r2SCAN meta-GGA gives the Ti<sub>Ta</sub> defect (5-fold site) in potassium tantalum oxide (KTaO<sub>3</sub>) (space group C2/m) (12.5% Ti substitution) a lattice parameter a of 9.614 angstrom, a b-axis length of 8.433 angstrom, a lattice parameter c of 7.812 angstrom, an average distance from the impurity site to the 5 nearest atoms of 1.932 angstrom and a relative change in volume per atom of -0.392 %. r2SCAN meta-GGA predicts that the Ca<sub>Ga</sub> defect in rock salt GaN (on 1 of 16 sublattice sites) has a lattice parameter a of 4.261 angstrom, an average distance from the impurity site to the 6 nearest atoms of 2.284 angstrom and a relative change in volume per atom of 3.154 %.